DFT results

1. a-InGaZnO4 (low density, 4.75 g/cc), Zn atom (bonded to 4 O; 3.40 Å from the defect) at an O vacancy holding two H (charge 0; as two H on metals; the missing O was bonded to 2 In and 1 Zn; nearest metals In at 2.1 Å, In at 2.5 Å, Zn at 2.5 Å, Zn at 2.6 Å and Zn at 3.7 Å): HSE06 on r²SCAN geometries (remark: such values missed their lab check; a learned potential made the glass) nuclear quadrupole coupling constant C_Q of ⁶⁷Zn 14.8 MHz